SnGe3RuP4 (P1, #1) by LDA (remark: doubtful: it includes the strain energy of another functional's geometry) -> energy of mixing ΔE_mix (reference states: Ge4RuP4 and Sn4RuP4, both in space group P1) 30.37 meV per atom